lithium calcium iridium oxide Li3Ca2IrO6 (C2/m, monoclinic) by r2SCAN meta-GGA -> principal EFG component Vzz at the Ir site 19.8 ×10²¹ V/m², Ir quadrupolar asymmetry parameter ηQ 0.23
Fe3Pd4Pt intermetallic (Pmma, orthorhombic) by r2SCAN meta-GGA -> principal EFG component Vzz at the Pt site -7.76 ×10²¹ V/m², Pt quadrupolar asymmetry parameter ηQ 0.12
Tm3Os intermetallic (Pnma, orthorhombic) by r2SCAN meta-GGA -> principal EFG component Vzz at the Os site 13.4 ×10²¹ V/m², Os quadrupolar asymmetry parameter ηQ 0.21, size of the Os NMR quadrupolar coupling CQ 279 MHz, highest Os NQR frequency 141 MHz
Ru2IrGa3 intermetallic (P4/mmm, tetragonal) by r2SCAN meta-GGA -> principal EFG component Vzz at the Ir site -4.91 ×10²¹ V/m², Ir quadrupolar asymmetry parameter ηQ 0.00
rhodium gold germanide Rh2AuGe4 (R-3m, rhombohedral) by r2SCAN meta-GGA -> principal EFG component Vzz at the Au site -25.3 ×10²¹ V/m², Au quadrupolar asymmetry parameter ηQ 0.00, size of the Au NMR quadrupolar coupling CQ 335 MHz, highest Au NQR frequency 167 MHz
Ag2AuGeTe4 (I-42m, tetragonal) by r2SCAN+rVV10 -> principal EFG component Vzz at the Au site 4.79 ×10²¹ V/m², Au quadrupolar asymmetry parameter ηQ 0.00, size of the Au NMR quadrupolar coupling CQ 63.4 MHz, highest Au NQR frequency 31.7 MHz
LaMgPt2Ga2 intermetallic (P-3m1, trigonal) by r2SCAN meta-GGA -> principal EFG component Vzz at the Pt site 19.8 ×10²¹ V/m², Pt quadrupolar asymmetry parameter ηQ 0.00
strontium osmium oxide SrOsO4 (Pbcm, orthorhombic) by r2SCAN meta-GGA -> principal EFG component Vzz at the Os site -44.3 ×10²¹ V/m², Os quadrupolar asymmetry parameter ηQ 0.71
silver magnesium iridium chloride AgMgIrCl6 (P-31c, trigonal) by r2SCAN meta-GGA -> principal EFG component Vzz at the Ir site -0.33 ×10²¹ V/m², Ir quadrupolar asymmetry parameter ηQ 0.00, size of the Ir NMR quadrupolar coupling CQ 6.51 MHz, highest Ir NQR frequency 3.25 MHz
BaMgAg2Au intermetallic (Imm2, orthorhombic) by r2SCAN meta-GGA -> principal EFG component Vzz at the Au site -19.3 ×10²¹ V/m², Au quadrupolar asymmetry parameter ηQ 0.38, size of the Au NMR quadrupolar coupling CQ 255 MHz, highest Au NQR frequency 131 MHz
zinc gold fluoride ZnAu2F8 (C2/m, monoclinic) by r2SCAN+rVV10 -> principal EFG component Vzz at the Au site -31.1 ×10²¹ V/m², Au quadrupolar asymmetry parameter ηQ 0.04
Au(NO2)(NO3)4 (P21/c) by r2SCAN+rVV10 -> principal EFG component Vzz at the Au site 6.96 ×10²¹ V/m², Au quadrupolar asymmetry parameter ηQ 0.77, size of the Au NMR quadrupolar coupling CQ 92.1 MHz, highest Au NQR frequency 50.4 MHz
thallium barium iridium oxide TlBa3IrO6 (R-3c, rhombohedral) by r2SCAN meta-GGA -> principal EFG component Vzz at the Ir site 15.5 ×10²¹ V/m², Ir quadrupolar asymmetry parameter ηQ 0.00, size of the Ir NMR quadrupolar coupling CQ 307 MHz, highest Ir NQR frequency 153 MHz
BaAu2Ga6 intermetallic (P4/mmm, tetragonal) by r2SCAN meta-GGA -> principal EFG component Vzz at the Au site -9.27 ×10²¹ V/m², Au quadrupolar asymmetry parameter ηQ 0.00
Ag4AuIn (C2/m) by r2SCAN meta-GGA -> principal EFG component Vzz at the Au site 4.29 ×10²¹ V/m², Au quadrupolar asymmetry parameter ηQ 0.38, size of the Au NMR quadrupolar coupling CQ 56.8 MHz, highest Au NQR frequency 29.1 MHz
lanthanum gold oxide La3AuO6 (P2/m, monoclinic) by r2SCAN meta-GGA -> principal EFG component Vzz at the Au site 18.3 ×10²¹ V/m², Au quadrupolar asymmetry parameter ηQ 0.13, size of the Au NMR quadrupolar coupling CQ 242 MHz, highest Au NQR frequency 121 MHz
Hf2ZrRhAu2Al3 (Amm2) by r2SCAN meta-GGA -> principal EFG component Vzz at the Au site -12.9 ×10²¹ V/m², Au quadrupolar asymmetry parameter ηQ 0.21
SrIr4B4 (P42/n) by r2SCAN meta-GGA -> principal EFG component Vzz at the Ir site -11.1 ×10²¹ V/m², Ir quadrupolar asymmetry parameter ηQ 0.84
Mn2IrPt9 intermetallic (P4/mmm, tetragonal) by r2SCAN meta-GGA -> principal EFG component Vzz at the Ir site -1.27 ×10²¹ V/m², Ir quadrupolar asymmetry parameter ηQ 0.00
MnPtIrO6 (P-31c) by r2SCAN+U -> principal EFG component Vzz at the Ir site 13.4 ×10²¹ V/m², Ir quadrupolar asymmetry parameter ηQ 0.00
barium rhodium boride BaRhB (P4/nmm, tetragonal) by r2SCAN+rVV10 -> principal EFG component Vzz at the Ba site -15.9 ×10²¹ V/m², Ba quadrupolar asymmetry parameter ηQ 0.00, size of the Ba NMR quadrupolar coupling CQ 90.9 MHz, highest Ba NQR frequency 45.4 MHz
manganese iridium telluride Mn2IrTe6 (P-31m, trigonal) by r2SCAN+rVV10 -> principal EFG component Vzz at the Ir site 3.69 ×10²¹ V/m², Ir quadrupolar asymmetry parameter ηQ 0.00
palladium iridium telluride PdIrTe3 (Cmc21, orthorhombic) by r2SCAN meta-GGA -> principal EFG component Vzz at the Ir site -5.66 ×10²¹ V/m², Ir quadrupolar asymmetry parameter ηQ 0.84
gold scandium nitride AuSc4N3 (P63/mmc, hexagonal) by r2SCAN meta-GGA -> principal EFG component Vzz at the Au site -21.9 ×10²¹ V/m², Au quadrupolar asymmetry parameter ηQ 0.00, size of the Au NMR quadrupolar coupling CQ 289 MHz, highest Au NQR frequency 145 MHz